Computed values

Task: estimate the r2SCAN result for tetragonal RuNi₉Ti₂ [#123].
Answer: magnetic moment per atom 0.00 μB per atom

Task: estimate the r2SCAN result for tetragonal NiMgBN [#129].
Answer: magnitude of e²qQ/h at the Ni site 24.1 MHz, highest zero-field quadrupole resonance frequency of the Ni nuclei 12.0 MHz, EFG tensor eigenvalue V_zz for B -2.31 ×10²¹ V/m², η of the EFG at B 0.00, magnitude of e²qQ/h at the B site 2.27 MHz and highest zero-field quadrupole resonance frequency of the B nuclei 1.13 MHz

Task: estimate the r2SCAN+rVV10 shifted to the HSE06 gap result for orthorhombic ZnRb₂Te₂ [#72].
Answer: refractive index at 589 nm for light polarized along a 2.28, refractive index n_b at 589 nm 2.31 and c-axis refractive index at 589 nm 2.42

Task: estimate the r2SCAN result for cubic IrNi₇ [#225].
Answer: Fermi-level DOS including spin-orbit effects 1.26 per eV per atom and E_coh with spin-orbit coupling 4.79 eV atom⁻¹